Computed values

PBEsol on HSE06 geometries predicts that the (B_C–B_Si) defect complex in 4H-silicon carbide (4H polytype, charge -1, spin 1/2, on the hexagonal site of Si and the quasi-cubic site of C, about Cs symmetry, nucleus: C with 1 B at 1.70 Å and 3 Si at 1.90 to 1.91 Å, 2.92 Å from the atom with the most spin, mean of 2 alike) has an isotropic HFCC for ¹³C of 9.91 MHz, a ¹³C anisotropic hyperfine parameter b (A∥ = a + 2b) of 5.77 MHz and a spin density integrated over the atom's Voronoi cell of 0.055 electrons.
DD-PBE0 on HSE06 geometries predicts that Cu_C in cubic C (carbon) in Fd-3m (charge 0, spin 3/2, about Td symmetry, nucleus: C with 4 C at 1.50 to 1.55 Å, 2.56 Å from the atom with the most spin, mean of 12 alike) has an isotropic HFCC for ¹³C of -3.19 MHz, a ¹³C anisotropic hyperfine parameter b (A∥ = a + 2b) of 0.90 MHz and a spin density integrated over the atom's Voronoi cell of 0.011 electrons.